DFT results

## α-cristobalite SiO2(101) surface with 4.9 single silanol groups/nm², reaction Ga-O-H* + Ti(OMe)4 → Ga-O-Ti(OMe)3* + MeOH (next cycle's ligand exchange; following O-H* + GaMe3 → O-GaMe2* + CH4 and then O-GaMe2* + H2O → O-GaMe(OH)* + CH4 and then O-GaMe(OH)* + H2O → O-Ga(OH)2* + CH4; the grafted Ga is bonded to one O and one OH of the surface), in-plane supercell area of 1.63 nm²
RPBE//r2SCAN+rVV10 results
remark: not checked against measurements; includes a rearrangement of the surface; other bonds change too; the reference surface relaxed to a lower form; the starting fragment isn't quite the equation's
reactant Ead (negative for exothermic adsorption): 0.10 eV

## β-Si3N4(0001) with 6.0 NH2 and 6.0 NH per nm², reaction Al-N-H* + TaCl5 → Al-N-TaCl4* + HCl (next cycle's ligand exchange; following N-H* + AlMe3 → N-AlMe2* + CH4 and then N-AlMe2* + NH3 → N-AlMe(NH2)* + CH4 and then N-AlMe(NH2)* + NH3 → N-Al(NH2)2* + CH4; the grafted Al is bonded to one N and two NH2 of the surface), 1.50 nm² cell
r2SCAN+rVV10 results
remark: not checked against measurements; includes a rearrangement of the surface; other bonds change too
reactant Ead (negative for exothermic adsorption): -2.55 eV

## dimer-reconstructed Si(100)-(2×1) surface with each dimer atom capped by one H, etch step (*Si)2(*SiH)SiI + I(g) → (*Si)2SiI2 + *SiH• (I• breaking the Si-Si dimer bond), surface area of 1.18 nm² per cell
r2SCAN+rVV10 results
remark: not checked against measurements; without the halogen atom's spin-orbit coupling
binding energy of the reactant on the surface before reaction (negative if bound): -0.57 eV

## H-covered Ge(111) with one adatom bound to each topmost Ge, etch step (*Ge)SiH2F + HF(g) → *GeH + SiH2F2(g) (HF breaking the last Si-Ge back bond), simulation cell of 1.25 nm²
r2SCAN+rVV10 results
remark: not checked against measurements
initial-state adsorption energy Ead (negative for binding): -0.32 eV
overall reaction energy (isolated reactants to isolated products): -1.17 eV
reaction energy from separated reactants to adsorbed products: -1.29 eV
desorption energy E_des of the volatile product: 0.12 eV

## hydroxylated α-Al2O3(0001) (15.3 bridging OH nm⁻²), reaction O-Ta(NMe2)4* + H2O → O-Ta(NMe2)3(OH)* + HNMe2 (co-reactant's ligand exchange; following O-H* + Ta(NMe2)5 → O-Ta(NMe2)4* + HNMe2; the grafted Ta is bonded to one O of the surface), in-plane supercell area of 1.37 nm²
HSE06-D3(BJ)//r2SCAN+rVV10 results
remark: not checked against measurements
reactant Ead (negative for exothermic adsorption): -0.62 eV
overall reaction energy ΔE (isolated reactants → isolated products): -0.82 eV
reaction energy from isolated reactants to adsorbed products (before desorption): -1.16 eV
E_des of the gas-phase product: 0.35 eV